DFT results

With r2SCAN+rVV10//rev-vdW-DF2, we obtain for Al(N(CH3)2)(acac) adsorbed on Al/Ir-terminated IrAl(110) (acac: acetylacetonate) (remark: the same calculation in rev-vdW-DF2 missed its lab check) a ΔE<sub>f</sub> (vs. Al(s), CH<sub>4</sub>(g), H<sub>2</sub>O(g), NH<sub>3</sub>(g), H<sub>2</sub>(g)) of 3.03 eV.